Calculated properties

crystal & space group & functional & result & experiment \\
\hline
quartz (SiO$_2$) & P3$_2$21, no. 154 & DFT (r2SCAN) & D$_{calc}$ 2.63 g/cc; formation energy with respect to competing phases -390 meV atom⁻¹; cohesive energy E$_c$ 6.47 eV atom⁻¹ & density = 2.66 g/cm³ (quartz, amethyst variety), cohesive energy = 1851 kJ/mol (quartz, 0 K) \\
Al10 Co1 Rh3 & P6$_3$/mmc, no. 194 & DFT (r2SCAN) & D$_{calc}$ 5.17 g/cc; formation energy with respect to competing phases -17 meV atom⁻¹; cohesive energy E$_c$ 4.79 eV atom⁻¹; density of states at the Fermi level 0.10 per eV per atom & - \\
Bi1 Cs1 Mg1 Se3 & P2$_1$/m, no. 11 & r²SCAN+rVV10 & D$_{calc}$ 4.95 g/cc; formation energy with respect to competing phases 23 meV atom⁻¹; cohesive energy E$_c$ 3.29 eV atom⁻¹ & - \\
Cu2 Rh1 & P$\bar{3}$m1, no. 164 & r²SCAN+rVV10 & D$_{calc}$ 10.37 g/cc; formation energy with respect to competing phases 41 meV atom⁻¹; cohesive energy E$_c$ 4.65 eV atom⁻¹; density of states at the Fermi level 0.54 per eV per atom & - \\
P2 Sn2 Sr1 & R$\bar{3}$m, no. 166 & r²SCAN+rVV10 & D$_{calc}$ 4.98 g/cc; formation energy with respect to competing phases -26 meV atom⁻¹; cohesive energy E$_c$ 3.80 eV atom⁻¹ & - \\
Al31 Au1 O48 & R3, no. 146 & DFT (r2SCAN) & D$_{calc}$ 4.33 g/cc; formation energy with respect to competing phases 38 meV atom⁻¹; cohesive energy E$_c$ 6.31 eV atom⁻¹ & - \\
Be1 Cu2 Si1 Te4 & I$\bar{4}$2m, no. 121 & DFT (r2SCAN) & D$_{calc}$ 5.58 g/cc; formation energy with respect to competing phases 34 meV atom⁻¹; cohesive energy E$_c$ 3.35 eV atom⁻¹ & - \\
Ba6PtTi5O18 & P3m1 & DFT (r2SCAN) & D$_{calc}$ 6.41 g/cc; formation energy with respect to competing phases -5 meV atom⁻¹; cohesive energy E$_c$ 6.22 eV atom⁻¹ & - \\
Li2MoBr6 & R-3 & r²SCAN+rVV10 & D$_{calc}$ 4.32 g/cc; formation energy with respect to competing phases -6 meV atom⁻¹; cohesive energy E$_c$ 3.16 eV atom⁻¹ & - \\
Sc2RuAl3 & P63/mmc & DFT (PBEsol) & D$_{calc}$ 4.45 g/cc; formation energy with respect to competing phases -45 meV atom⁻¹; density of states at the Fermi level 0.67 per eV per atom & - \\
SrPdSi & P63/mmc & DFT (r2SCAN) & D$_{calc}$ 5.21 g/cc; formation energy with respect to competing phases 109 meV atom⁻¹; cohesive energy E$_c$ 4.22 eV atom⁻¹; density of states at the Fermi level 0.97 per eV per atom & - \\
Ga1 Ho1 & Cmcm, no. 63 & DFT (r2SCAN) & D$_{calc}$ 8.37 g/cc; formation energy with respect to competing phases -43 meV atom⁻¹; density of states at the Fermi level 0.54 per eV per atom & - \\
SiTeS & C2/m & r²SCAN+rVV10 & D$_{calc}$ 3.48 g/cc; formation energy with respect to competing phases 41 meV atom⁻¹; cohesive energy E$_c$ 3.83 eV atom⁻¹ & - \\
Fe5 Ni7 & C2/m, no. 12 & DFT (r2SCAN) & D$_{calc}$ 8.60 g/cc; formation energy with respect to competing phases 46 meV atom⁻¹; cohesive energy E$_c$ 4.72 eV atom⁻¹; density of states at the Fermi level 0.64 per eV per atom & - \\
C1 Ga1 Hf1 Ta1 & P$\bar{3}$m1, no. 164 & DFT (r2SCAN) & D$_{calc}$ 12.11 g/cc; formation energy with respect to competing phases 43 meV atom⁻¹; cohesive energy E$_c$ 6.90 eV atom⁻¹; density of states at the Fermi level 0.30 per eV per atom & - \\
Ag3 Hg2 In3 Te8 & P$\bar{4}$, no. 81 & r²SCAN+rVV10 & D$_{calc}$ 6.43 g/cc; formation energy with respect to competing phases 3 meV atom⁻¹; cohesive energy E$_c$ 2.72 eV atom⁻¹ & - \\
Cs1 Pt2 Se3 & R$\bar{3}$m, no. 166 & r²SCAN+rVV10 & D$_{calc}$ 7.55 g/cc; formation energy with respect to competing phases -33 meV atom⁻¹; cohesive energy E$_c$ 4.28 eV atom⁻¹ & - \\
CaWO4 & I41/a & DFT (r2SCAN) & D$_{calc}$ 6.13 g/cc; formation energy with respect to competing phases -135 meV atom⁻¹; cohesive energy E$_c$ 6.44 eV atom⁻¹ & density = 6.12 g/cm³ (293 K) \\
C2 Hf6 N3 & P$\bar{3}$1m, no. 162 & DFT (PBEsol) & D$_{calc}$ 13.48 g/cc; formation energy with respect to competing phases 88 meV atom⁻¹; density of states at the Fermi level 0.28 per eV per atom & - \\
Ag7 Au8 F32 Zn1 & I422, no. 97 & PBE0 & D$_{calc}$ 6.82 g/cc; formation energy with respect to competing phases 59 meV atom⁻¹ & - \\
Bi2TeS5 & Pbam & r²SCAN+rVV10 & D$_{calc}$ 6.19 g/cc; formation energy with respect to competing phases 91 meV atom⁻¹; cohesive energy E$_c$ 3.04 eV atom⁻¹ & - \\
VPd3 & Pm-3m & DFT (r2SCAN) & D$_{calc}$ 10.55 g/cc; formation energy with respect to competing phases -6 meV atom⁻¹; cohesive energy E$_c$ 4.52 eV atom⁻¹ & - \\
AlB2-type ScZn$_2$ & - & DFT (r2SCAN) & D$_{calc}$ 5.69 g/cc; formation energy with respect to competing phases -32 meV atom⁻¹; cohesive energy E$_c$ 2.73 eV atom⁻¹; density of states at the Fermi level 0.55 per eV per atom & - \\
TbCuGe & P63mc & DFT (r2SCAN) & D$_{calc}$ 8.55 g/cc; formation energy with respect to competing phases -60 meV atom⁻¹; density of states at the Fermi level 0.22 per eV per atom & - \\